Q: What does r2SCAN give for a neutral Co vacancy in YbCoIn5 (space group P4/mmm) (28-atom cell) (remark: doubtful: the average over energy may be far from the value at the Fermi level itself, and can even change the other way)?
A: The density of states within about 0.4 eV of the Fermi energy is 1.395 states/eV per atom.

Task: estimate the r2SCAN-L result for ZrPd12Bi3 (space group P4/mmm).
Answer: density of states within about 0.4 eV of the Fermi energy 0.523 states/eV per atom